{"formula": "CaGaGe", "sg": "P63/mmc", "xc": "r2SCAN", "3d-projected local density of states at the Fermi level per eV per calcium atom": 0.28, "4s-projected local density of states at the Fermi level per eV per gallium atom": 0.061, "4p-projected local density of states at the Fermi level per eV per gallium atom": 0.21, "4s-projected local density of states at the Fermi level per eV per germanium atom": 0.009, "4p-projected local density of states at the Fermi level per eV per germanium atom": 0.11}